{"formula": "Zr3Rh3Zn2", "sg": "P63/mcm", "xc": "DFT (r2SCAN)", "hyperbolic bandwidth [eV]": 0.00, "average interband ε₂ between 800 and 2500 nm": 56}
{"formula": "Al2GeO4", "sg": "Ama2", "xc": "DFT (r2SCAN)", "principal EFG component Vzz at the Al site [×10²¹ V/m²]": -2.35, "(Vxx − Vyy)/Vzz at the Al site": 0.46, "Al quadrupolar coupling magnitude [MHz]": 8.33, "highest ν_NQR(Al) [MHz]": 2.40, "principal EFG component Vzz at the Ge site [×10²¹ V/m²]": -17.7, "(Vxx − Vyy)/Vzz at the Ge site": 0.20}
{"formula": "Cu2AuIn", "sg": "Pmmn", "xc": "DFT (r2SCAN)", "λ at the reflectance dip [nm]": 510, "reflectance R(λ_dip) [%]": 49}
{"formula": "Cs2CeO3", "sg": "Cmc21", "xc": "DFT (r2SCAN)", "calculated direct band gap [eV]": 2.58}
{"formula": "BiCdSe2I", "sg": "C2/m", "xc": "r2SCAN+rVV10", "valence-band hole effective mass at an angle of 7° to c [mₑ]": 0.89, "b-axis hole effective mass [mₑ]": 0.91, "hole eff. mass (7° from bc-plane normal) [mₑ]": 1.0}
{"formula": "Au4InBi", "sg": "F-43m", "xc": "DFT (r2SCAN)", "density of states at the Fermi energy [per eV per atom]": 0.32}
{"formula": "NaBiMoReO8", "sg": "I-4", "xc": "r2SCAN+U", "nearest-neighbour bond length d(Mo–O) [Å]": 1.78, "nearest-neighbour bond length d(Re–O) [Å]": 1.78, "nearest-neighbour bond length d(Bi–O) [Å]": 2.43, "nearest-neighbour bond length d(Na–O) [Å]": 2.53}
{"formula": "potassium lanthanum tetraphosphate", "sg": "P21", "xc": "DFT (r2SCAN)", "energy offset of the second conduction band from the first [eV]": 0.00, "hole mass [mₑ]": 6.1, "hole density-of-states effective mass [mₑ]": 8.6, "effective density of states for holes at T = 300 K [per cm³]": 6.4e+20, "VB1–VB2 splitting [eV]": 0.00}